Q: What does r²SCAN give for Sc4N2S3 (C2/m)?
A: The vibrational free energy at 50 K is 56 meV per atom, the vibrational free energy at 100 K is 55 meV per atom, the vibrational free energy at 200 K is 45 meV per atom, the vibrational free energy at 298 K is 27 meV per atom, the vibrational free energy at 600 K is -66 meV per atom and the vibrational free energy at 1000 K is -247 meV per atom.

Task: estimate the r²SCAN result for Ba1 Mg2 S3 (No. 71) (at 600 K).
Answer: κph 1.8 W/m-K, lattice contribution to thermal conductivity in the isotopically pure limit 1.8 W/m-K, κL at 100 nm grain size 1.4 W/m-K, lattice heat diffusivity 1.0 mm²/s, volumetric heat capacity at constant volume 1.75 MJ/(m³ K) and heat-capacity-weighted phonon–phonon linewidth in per cent of frequency 6.5